DFT results

compound  symmetry  case  method  remark  result  experiment
ordered W0.2Mo0.8  C2/m, #12  -  DFT (PBEsol)  -  calculated band gap 0.00 eV  -
ordered Mg0.5Cd0.5Te  Cm, #8  Cm order with 54% unlike pairs  hybrid DFT (HSE06)  -  volume per atom 34.5 Å^3/atom  -
BaLaAlS4  P21/m  -  hybrid DFT (HSE06)  -  calculated band gap 2.71 eV  -
In6AsSb5  Pmm2  -  DFT (r2SCAN)  -  enthalpy of formation -0.26 eV/atom  -
scheelite strontium tungstate  -  -  hybrid DFT (HSE06)  -  volume per atom 14.9 Å^3/atom  -
Li3 Nb1 S2 Se2  Cc, #9  Cc order with 67% unlike pairs  DFT (r2SCAN)  doubtful  harmonic average of the effective mass of holes over crystal directions 1.980 m_e  -
F1 I3  Cmc21, #36  -  r2SCAN+D3(BJ)  -  electron effective mass 0.41 m_e  -
TiZrO4  C2/m  -  DFT (r2SCAN)  -  density ρ 4.206 g cm⁻³; ⟨d_NN⟩ 1.914 Å; cell parameter a 12.70 Å; b-axis length 3.864 Å; cell length c 6.816 Å; β (conventional cell) 106.5 degrees  TiZrO4 (orthorhombic, Pbcn): density = 5.15 g/cm³ (theoretical density from unit cell)
NiIr2Si2  P-3m1  -  hybrid DFT (HSE06)  -  enthalpy of formation -0.66 eV/atom  -
Ni3 Pb4 Pt2  P3m1, #156  -  MACE-MPA-0 (machine-learned potential)  without LO-TO splitting  highest-frequency Γ mode without LO–TO splitting 205 cm^-1  -
ordered TlAgSe0.5S0.5  I-4m2, #119  -  DFT (PBEsol)  -  total-energy difference E − E(ordered P4mm) -2.019 meV atom⁻¹  -
Co4 Pd1 Sc5  P4/mmm, #123  -2% biaxial strain in the (001) plane  DFT (r2SCAN)  -  cell parameter a 3.031 Å; cell length c 16.50 Å; density ρ 6.213 g cm⁻³; ⟨d_NN⟩ 2.681 Å; shortest Pd–X distance (X in the first shell) 2.857 Å; distance from Pd to its farthest first-shell neighbor 3.459 Å  -
Ir1 Ni2 Sn1  P4/mmm, #123  -  DFT (PBEsol)  -  electronic density of states near the Fermi level (within about 0.2 eV) 1.094 states/eV per atom; mean carrier speed at the Fermi energy 2.043 10⁵ m/s  -
F6 N1 O2 Pd1  Cmmm, #65  -  SOGGA  -  calculated band gap 0.00 eV  -
barium orthovanadate (Ba3V2O8)  R-3m, #166  +1% biaxial strain in the (0001) plane  DFT (r2SCAN)  -  harmonic average of the effective mass of holes over crystal directions 2.322 m_e; strain energy 1.037 meV atom⁻¹; direction-averaged in-plane stress σ_ip (positive for tension) 1.236 GPa  -
Ga1 Sb1 Se3  Cc, #9  -  DFT-LDA  doubtful: it includes the strain energy of another functional's geometry  enthalpy of formation -0.34 eV/atom  -
Cu3Ge  Pm-3m  -  MVS  -  electronic density of states near the Fermi level (within about 0.2 eV) 0.289 states/eV per atom; mean carrier speed at the Fermi energy 10.47 10⁵ m/s  -
Yb4SiSe3  P2/c  -  DFT (r2SCAN)  doubtful  total-energy difference E − E(ordered I4/mmm) 1.454 meV atom⁻¹  -
Mg2 O7 Ta2  Fd-3m, #227  -  hybrid DFT (HSE06)  -  lowest Γ-point phonon frequency excluding acoustic modes (imaginary reported as negative) -133.5 cm^-1  -
Nb2 Se1 Te5 Zr1  P3m1, #156  +2.4% biaxial strain in the (0001) plane  vdW-DF-cx  -  electronic density of states near the Fermi level (within about 0.2 eV) 0.711 states/eV per atom  -
ordered In0.5Sc0.5N  P-3m1, #164  -  DFT (r2SCAN)  without LO-TO splitting  highest-frequency Γ mode without LO–TO splitting 572 cm^-1  -
F6 Ga1 Ni1  R-3, #148  no spin  DFT (PBEsol)  -  cell parameter a 4.882 Å; cell length c 13.09 Å; density ρ 4.470 g cm⁻³; ⟨d_NN⟩ 1.874 Å  -
Al1 In1 Te4 Zn1  I-4, #82  -  revPBE0  -  calculated band gap 2.57 eV  -
fcc platinum  -  -2.4% uniaxial strain along [001]  DFT (PBEsol)  -  electronic density of states near the Fermi level (within about 0.2 eV) 1.804 states/eV per atom; mean carrier speed at the Fermi energy 4.221 10⁵ m/s; strain energy 3.158 meV atom⁻¹; axial stress under uniaxial loading (tensile positive) -2.974 GPa  -